Simulation summary

crystal; space group; method; result
Al4Ni15Sb; P4/mmm; DFT-r2SCAN; "field gradient Vzz (Sb) 6.41 ×10²¹ V/m²; field gradient's asymmetry (Sb) 0.00; quadrupole coupling size (Sb) 84.2 MHz; highest NQR line (Sb) 25.3 MHz"
Na2Cu2MnSe4; C2/m; DFT-r2SCAN; net moment 0.40 μB per atom
RbAsO2; Pbcm; DFT-r2SCAN; "electrons per atom (filled shells, O 2p) 5.0; band centre from the valence band top (filled shells, O 2p) -2.40 eV"
InCs6As3; P21/m; r2SCAN+rVV10; "gap slope with pressure 227 meV/GPa; theoretical gap slope with log volume -3.96 eV; theoretical least direct gap slope with log volume -3.79 eV; hydrostatic bulk modulus 17.5 GPa"
Be3Mn4Si3O12Se; P-43n; DFT-HSE06; sizes of the largest moments within atomic spheres (Mn) 4.13 μB
Al2Ni4ZrHf; P-6m2; DFT-r2SCAN; theoretical band gap 0.00 eV
RhRuSc2; Fm-3m; DFT-r2SCAN; "absorption of a small sphere in water (400 to 700 nm) 18 μm²/μm³; absorption of a small sphere in water (700 to 1350 nm) 7.0 μm²/μm³"
Na3PtSc3O8; R-3m; DFT-r2SCAN; "electron density of states mass 2.0 m_e; effective density of conduction states at 300 K 7.1e+19 per cm³; distance to the next conduction band 0.86 eV; hole mass 2.6 m_e; hole density of states mass 6.5 m_e; effective density of valence states at 300 K 4.1e+20 per cm³"